Simulation summary

r2SCAN meta-GGA gives VMo2Cr (space group Fm-3m, #225) a colour CIELAB (L*) of 83, a colour CIELAB (a*) of -3, a colour CIELAB (b*) of 3 and a colour CIELAB (C*) of 4.